At the rev-vdW-DF2 level, Br adlayer on the Al-terminated Al₃Ta(110) surface (supercell area of 1.4 nm²) (remark: not checked against measurements; the surface itself rearranges; may be far too high, as forms that rebuild the surface were set aside) shows an average formation energy per adsorbate at a coverage of 7.9 nm⁻², relative to gas-phase Br₂ of -1.91 eV, an average formation energy per adsorbate at a coverage of 8.6 nm⁻², relative to gas-phase Br₂ of -1.82 eV and an average formation energy per adsorbate at a coverage of 10.0 nm⁻², relative to gas-phase Br₂ of -1.65 eV.